{"formula": "Cu3GaIn2Se6", "sg": "C2", "case": "rhodium replacing copper (Rh_Cu)", "xc": "the study of a defect (r2SCAN, along one configuration coordinate)", "FWHM of the defect emission band at 300 K [eV]": 0.21, "HR factor of the defect": 10.6}
{"formula": "beta-Ga2O3", "sg": "C2/m", "case": "chromium replacing gallium (Cr_Ga)", "xc": "the study of a defect (r2SCAN, along one configuration coordinate)", "FWHM of the defect emission band at 300 K [eV]": 0.64, "HR factor of the defect": 10.1}
{"formula": "Zn4Te3Se", "sg": "P-43m", "case": "Cu on Zn's site", "xc": "the study of a defect (r2SCAN+rVV10, along one configuration coordinate)", "FWHM of the defect emission band at 300 K [eV]": 0.22, "HR factor of the defect": 8.7}
{"formula": "monoclinic Ca2Nb2O7", "case": "phosphorus replacing oxygen (P_O)", "xc": "the study of a defect (r2SCAN, along one configuration coordinate)", "FWHM of the defect emission band at 300 K [eV]": 0.62, "HR factor of the defect": 14.3}
{"formula": "Cd2TeSe", "sg": "P-4m2", "case": "Ge on Te's site", "xc": "the study of a defect (r2SCAN+rVV10, along one configuration coordinate)", "FWHM of the defect emission band at 300 K [eV]": 0.29, "HR factor of the defect": 20.1}
{"formula": "MgP2", "sg": "Pna21", "case": "tantalum replacing phosphorus (Ta_P)", "xc": "the study of a defect (r2SCAN, along one configuration coordinate)", "FWHM of the defect emission band at 300 K [eV]": 0.30, "HR factor of the defect": 13.4}
{"formula": "Ba3Bi3Sc", "sg": "Cmce", "case": "iron replacing scandium (Fe_Sc)", "xc": "the study of a defect (r2SCAN+rVV10, along one configuration coordinate)", "FWHM of the defect emission band at 300 K [eV]": 0.26, "HR factor of the defect": 16.7}
{"formula": "MgIn2SnAs4", "sg": "I-42m", "case": "Fe on Sn's site", "xc": "the study of a defect (r2SCAN+rVV10, along one configuration coordinate)", "FWHM of the defect emission band at 300 K [eV]": 0.19, "HR factor of the defect": 4.7}
{"formula": "alpha-Al2O3", "sg": "R-3c", "case": "cobalt replacing aluminum (Co_Al)", "xc": "the study of a defect (r2SCAN, along one configuration coordinate)", "FWHM of the defect emission band at 300 K [eV]": 0.68, "HR factor of the defect": 9.9}
{"formula": "Bi2O10Se3", "sg": "C2/c", "case": "tin replacing bismuth (Sn_Bi)", "xc": "the study of a defect (r2SCAN, along one configuration coordinate)", "FWHM of the defect emission band at 300 K [eV]": 0.69, "HR factor of the defect": 24.9}
{"formula": "β-N4Si3", "case": "iron replacing silicon (Fe_Si)", "xc": "the study of a defect (r2SCAN, along one configuration coordinate)", "FWHM of the defect emission band at 300 K [eV]": 0.60, "HR factor of the defect": 5.0}
{"formula": "rock-salt MgS", "sg": "Fm-3m", "case": "Sb on S's site", "xc": "the study of a defect (r2SCAN, along one configuration coordinate)", "FWHM of the defect emission band at 300 K [eV]": 0.45, "HR factor of the defect": 14.2}